Simulation summary

compound & symmetry & case & functional & remark & result \\
\hline
monoclinic HfO2 & P21/c & interstitial Hf, charge +1, spin 1/2, about C1 symmetry & PBEsol on HSE06 geometries & - & total net spin on hafnium atoms 0.68 electrons; total net spin on oxygen atoms 0.32 electrons \\
ordered Hf0.5Zr0.5O2 & Pc & O self-interstitial, polar orthorhombic phase, Hf and Zr in alternate (001) planes, charge +1, spin 1/2, about C1 symmetry & r²SCAN on HSE06 geometries & this charge is never the stable one & total net spin on hafnium atoms -0.01 electrons; total net spin on oxygen atoms 1.01 electrons; total net spin on zirconium atoms -0.01 electrons \\